Simulation summary

* the gas-phase addition VOCl3 + SiH2Cl2 → V(SiH2ClO)Cl4: transition-state theory with Eckart tunneling on CCSD(T)//ωB97X-D3(BJ) (remark: not checked against measurements; may be far slower at low pressure; its basis overbinds saddles with such heavy atoms, so the barrier is probably too low) log10 k_HPL at 100 °C (k in cm³/molecule/s) -33.4, log10 k_HPL at 200 °C (k in cm³/molecule/s) -29.5, log10 k_HPL at 300 °C (k in cm³/molecule/s) -26.9, log10 k_HPL at 400 °C (k in cm³/molecule/s) -25.1